Computed values

- tetragonal In8Sr in I4/mmm, No. 139: r²SCAN (remark: metallic, and in good metals electrons carry most of the heat) bulk-to-shear modulus ratio 5.95, longitudinal sound velocity 2.63 km/s, transverse elastic wave velocity vt 0.97 km/s, Debye sound velocity vD 1.11 km/s, ΘD 109 K, lower limit of lattice thermal conductivity 0.28 W/(m·K)
- UAsS in P4/nmm: r²SCAN (remark: metallic, and in good metals electrons carry most of the heat) bulk-to-shear modulus ratio 1.47, longitudinal sound velocity 4.29 km/s, transverse elastic wave velocity vt 2.57 km/s, Debye sound velocity vD 2.84 km/s, ΘD 304 K, lower limit of lattice thermal conductivity 0.68 W/(m·K)
- rhombohedral Hf2Se3 in R-3, No. 148: r²SCAN (remark: metallic, and in good metals electrons carry most of the heat) bulk-to-shear modulus ratio 1.58, longitudinal sound velocity 3.99 km/s, transverse elastic wave velocity vt 2.33 km/s, Debye sound velocity vD 2.59 km/s, ΘD 271 K, lower limit of lattice thermal conductivity 0.60 W/(m·K)
- CaMg2Co9 in R-3m: r²SCAN (remark: metallic, and in good metals electrons carry most of the heat) bulk-to-shear modulus ratio 2.42, longitudinal sound velocity 5.43 km/s, transverse elastic wave velocity vt 2.81 km/s, Debye sound velocity vD 3.14 km/s, ΘD 392 K, lower limit of lattice thermal conductivity 1.1 W/(m·K)
- Sr2Au3Al4Sn in P-4m2: r²SCAN (remark: metallic, and in good metals electrons carry most of the heat) bulk-to-shear modulus ratio 2.44, longitudinal sound velocity 3.97 km/s, transverse elastic wave velocity vt 2.04 km/s, Debye sound velocity vD 2.29 km/s, ΘD 244 K, lower limit of lattice thermal conductivity 0.57 W/(m·K)
- Ba3BiSn2O9 in P-3m1: r²SCAN (remark: metallic, and in good metals electrons carry most of the heat) bulk-to-shear modulus ratio 1.64, longitudinal sound velocity 5.91 km/s, transverse elastic wave velocity vt 3.43 km/s, Debye sound velocity vD 3.80 km/s, ΘD 459 K, lower limit of lattice thermal conductivity 1.2 W/(m·K)
- elpasolite-type N2H8NaAlF6: r²SCAN bulk-to-shear modulus ratio 2.50, longitudinal sound velocity 5.57 km/s, transverse elastic wave velocity vt 2.85 km/s, Debye sound velocity vD 3.19 km/s, ΘD 472 K, lower limit of lattice thermal conductivity 1.6 W/(m·K)
- Y2ZnGa in Fm-3m: r²SCAN (remark: metallic, and in good metals electrons carry most of the heat) bulk-to-shear modulus ratio 1.56, longitudinal sound velocity 4.73 km/s, transverse elastic wave velocity vt 2.78 km/s, Debye sound velocity vD 3.08 km/s, ΘD 324 K, lower limit of lattice thermal conductivity 0.72 W/(m·K)
- SrGaGeH in P3m1: r²SCAN bulk-to-shear modulus ratio 1.22, longitudinal sound velocity 4.73 km/s, transverse elastic wave velocity vt 2.96 km/s, Debye sound velocity vD 3.26 km/s, ΘD 362 K, lower limit of lattice thermal conductivity 0.83 W/(m·K)
- SrMg2Zn6 in Immm: r²SCAN (remark: metallic, and in good metals electrons carry most of the heat) bulk-to-shear modulus ratio 2.26, longitudinal sound velocity 3.68 km/s, transverse elastic wave velocity vt 1.94 km/s, Debye sound velocity vD 2.17 km/s, ΘD 237 K, lower limit of lattice thermal conductivity 0.56 W/(m·K)
- tetragonal Mn5Sb4 in I4/m, No. 87: r²SCAN (remark: metallic, and in good metals electrons carry most of the heat) bulk-to-shear modulus ratio 2.05, longitudinal sound velocity 3.30 km/s, transverse elastic wave velocity vt 1.80 km/s, Debye sound velocity vD 2.00 km/s, ΘD 211 K, lower limit of lattice thermal conductivity 0.48 W/(m·K)
- hexagonal ZnAuHf4C2 in P-6m2, No. 187: r²SCAN (remark: metallic, and in good metals electrons carry most of the heat) bulk-to-shear modulus ratio 1.89, longitudinal sound velocity 4.46 km/s, transverse elastic wave velocity vt 2.48 km/s, Debye sound velocity vD 2.76 km/s, ΘD 324 K, lower limit of lattice thermal conductivity 0.81 W/(m·K)
- BaVMo2O8 in P-3m1: r2SCAN+U bulk-to-shear modulus ratio 2.62, longitudinal sound velocity 4.76 km/s, transverse elastic wave velocity vt 2.40 km/s, Debye sound velocity vD 2.69 km/s, ΘD 312 K, lower limit of lattice thermal conductivity 0.81 W/(m·K)
- tetragonal La2CaS2F4 in I4/mmm, No. 139: r²SCAN bulk-to-shear modulus ratio 1.99, longitudinal sound velocity 5.69 km/s, transverse elastic wave velocity vt 3.12 km/s, Debye sound velocity vD 3.48 km/s, ΘD 401 K, lower limit of lattice thermal conductivity 0.99 W/(m·K)
- monoclinic iridium diphosphide in P21/c, No. 14: r²SCAN bulk-to-shear modulus ratio 1.45, longitudinal sound velocity 6.59 km/s, transverse elastic wave velocity vt 3.95 km/s, Debye sound velocity vD 4.37 km/s, ΘD 525 K, lower limit of lattice thermal conductivity 1.3 W/(m·K)
- triclinic C9H8BrNO2 in P-1, No. 2: r2SCAN+rVV10 bulk-to-shear modulus ratio 2.72, longitudinal sound velocity 3.38 km/s, transverse elastic wave velocity vt 1.68 km/s, Debye sound velocity vD 1.88 km/s, ΘD 260 K, lower limit of lattice thermal conductivity 0.80 W/(m·K)